Calculated properties

| Formula | Symmetry | System | Theory | Remark | ΔE_f [eV per atom] |
|---|---|---|---|---|---|
| S2 Se4 Sn3 | C2/m | atomically thin sheet, 1-layer slab | DFT-r2SCAN | doubtful: it includes the strain energy of another functional's geometry | -0.43 |